Calculated properties

- LiAlSe2 (space group Pna21): r²SCAN Pugh's ductility index (B/G) 2.01, longitudinal sound velocity 4.40 km/s, shear wave velocity 2.41 km/s, mean acoustic wave velocity 2.68 km/s, θ$_D$ 280 K, minimum lattice thermal conductivity 0.63 W/mK
- Sr$_2$MnMoO$_6$ (space group P1): r2SCAN+U Mo–O nearest-neighbor distance 1.85 Å, Mn–O nearest-neighbor distance 1.91 Å, Sr–O nearest-neighbor distance 2.52 Å
- Ti$_2$Ir$_3$Al$_2$ (space group R$\bar{3}$m): r²SCAN plasma energy 3.37 eV, rms Fermi velocity ⟨v_F²⟩^(1/2) 4.13 ×10⁵ m/s, ρ·λ 19.2 ×10⁻¹⁶ Ω m², minimum plasma energy ħω_p 3.19 eV, largest intraband plasma frequency 3.46 eV, ρ$_{0λ}$ along the best axis 18.8 ×10⁻¹⁶ Ω m²
- Ba$_2$AgUS$_5$ (space group Cmc2$_1$): r2SCAN+rVV10 electron effective mass along [100] 7.3 m_e, effective electron mass in the c direction 11 m_e